DFT results

Compound; Symmetry; System; Method; Result
TlAl2CP; P4mm; -; rev-vdW-DF2; "cell length a 3.823 Å; lattice constant c 6.803 Å; mass density 5.031 g/cm^3; avg. NN distance r_NN 2.244 Å"
NiCaNa₂F₇; Ima2; -; PBE+U; "cell length a 11.09 Å; lattice constant b 7.595 Å; lattice constant c 7.785 Å"
VCoAsP; P3m1; under 1.5 GPa pressure; PBEsol; "cell length a 3.293 Å; lattice constant c 5.572 Å; mass density 6.848 g/cm^3; avg. NN distance r_NN 2.299 Å; average distance from the Co site to its 6 nearest neighbors 2.278 Å"
ordered Sn₀.₂₅Si₀.₇₅O₂; C2; -; PBE; "cell length a 7.332 Å; lattice constant b 7.303 Å; lattice constant c 7.343 Å; mass density 2.796 g/cm^3; avg. NN distance r_NN 1.657 Å; conventional-cell β 90.44 °"
Ti₂SnPb₃O₉; Pmm2; -; PBE; "cell length a 3.866 Å; lattice constant b 11.59 Å; lattice constant c 4.892 Å; mass density 7.424 g/cm^3; avg. NN distance r_NN 2.025 Å; minimum distance from Pb to its nearest neighbors 2.478 Å"
Mg5Zn3S8; R3m; at 2.5 GPa; PBE; "cell length a 3.606 Å; lattice constant c 72.65 Å; mass density 3.496 g/cm^3; avg. NN distance r_NN 2.561 Å; minimum distance from Mg to its nearest neighbors 2.566 Å; longest Mg bond length in the first coordination shell 2.639 Å"
TaWS4; Cm; +3.6% uniaxial strain along [100]; PBE+D3(BJ); "cell length a 12.48 Å; lattice constant b 3.223 Å; lattice constant c 11.21 Å; mass density 7.377 g/cm^3; avg. NN distance r_NN 2.430 Å; minimum distance from W to its nearest neighbors 2.409 Å"
Al₆NiCoRu₄; Cmmm; +2% isotropic strain within the (001) plane; PBEsol; "cell length a 4.198 Å; lattice constant b 12.60 Å; lattice constant c 5.880 Å; mass density 7.302 g/cm^3; avg. NN distance r_NN 2.537 Å; minimum distance from Ni to its nearest neighbors 2.565 Å"